Simulation summary

Ca3YAu4 in Im-3m, neutral antisite gold on the calcium sublattice, 32 atoms/cell by r²SCAN => mean outward NN displacement Δr around the defect 0.088 angstrom, displacement d_max of the most displaced host atom 0.212 angstrom
RhNiCu2 in R-3m, neutral rhodium-site vacancy, 36 atoms/cell by PBEsol => mean outward NN displacement Δr around the defect -0.032 angstrom, displacement d_max of the most displaced host atom 0.042 angstrom
TiGeO4 in Cm, neutral oxygen-site vacancy (site 7 of 8), 36 atoms/cell by r²SCAN => mean outward NN displacement Δr around the defect 0.102 angstrom, displacement d_max of the most displaced host atom 0.709 angstrom
Pb3Zn2S2Te3 in Cm, neutral tellurium-site vacancy (site 2 of 3), 30 atoms/cell by HSE06 => mean outward NN displacement Δr around the defect -0.562 angstrom, displacement d_max of the most displaced host atom 0.808 angstrom